{"formula": "Os2GdSi2 (1 0 0) surface", "sg": "I4/mmm", "case": "4.1 Å film", "xc": "HSE06", "density of electronic states g(E) within roughly 0.2 eV on either side of the Fermi level [states/eV per atom]": 0.389, "spin polarization near the Fermi level [%]": 33.20}
{"formula": "Sn2Rh2Sr (1 0 0) surface", "sg": "I4/mmm", "case": "4.4 Å film", "xc": "HISS", "remark": "doubtful", "density of electronic states g(E) within roughly 0.2 eV on either side of the Fermi level [states/eV per atom]": 0.514}
{"formula": "PtNiF2", "sg": "R-3m", "case": "(11-20) surface, 4.2 Å film", "xc": "PBEsol", "density of electronic states g(E) within roughly 0.2 eV on either side of the Fermi level [states/eV per atom]": 1.153, "largest local spin magnetic moment μ_spin [Bohr magnetons]": 1.677}
{"formula": "Ta3GeSi5", "case": "slab cut parallel to the (001) plane, about 13 Å thick ({0001} on the underlying hexagonal axes), with Ga for the outermost Si", "xc": "WC", "density of electronic states g(E) within roughly 0.2 eV on either side of the Fermi level [states/eV per atom]": 0.440}
{"formula": "GaRuMg (1 1 0) surface", "sg": "I4mm", "case": "9.0 Å film", "xc": "HSEsol+SOC", "density of electronic states g(E) within roughly 0.2 eV on either side of the Fermi level [states/eV per atom]": 0.385}
{"formula": "WTa5 (0 1 0) surface", "sg": "Cmmm", "case": "20.8 Å film", "xc": "PBEsol", "density of electronic states g(E) within roughly 0.2 eV on either side of the Fermi level [states/eV per atom]": 1.133}
{"formula": "GaAg2BaGe (1 0 0) surface", "sg": "P4/nmm", "case": "6.8 Å film", "xc": "HSEsol", "remark": "doubtful", "density of electronic states g(E) within roughly 0.2 eV on either side of the Fermi level [states/eV per atom]": 0.443}
{"formula": "CuNiYMg (1 1 0) surface", "sg": "F-43m", "case": "6.9 Å film", "xc": "HISS+SOC", "density of electronic states g(E) within roughly 0.2 eV on either side of the Fermi level [states/eV per atom]": 0.536}